First-principles data

Crystal  Method  Remark  Reaction energy E_rxn, non-interacting separate adsorbates [eV]
surface reaction MoO2Br2_ads → MoOBr2_ads + O_ads on single-crystal Mo(321)  optB88-vdW//rev-vdW-DF2  this method puts whole depositions too far uphill; a pose with a barely broken bond is lower  -0.26
surface reaction CH2CH2CHC_ads → CHCH2CHC_ads + H_ads on single-crystal Ru(0001)  rev-vdW-DF2  not checked against measurements  -0.33